PBEsol gives FrRbMnF5 (Pmmm, orthorhombic) a magnetic moment of 0.00 Bohr magnetons per atom.
PBEsol gives Mo3Ta5 (P4/mmm, tetragonal) an enthalpy of formation of -0.16 eV atom⁻¹.
PET-OMat-S (machine-learned potential) gives Ca2ZnGe (Fm-3m, cubic) (constrained to the Ca2ZnSn lattice) a compression modulus of 26 GPa.
r2SCAN gives Nb3W2Mo3 (Immm) (-1% biaxial strain in the (001) plane) a V/N of 16.3 Å^3/atom.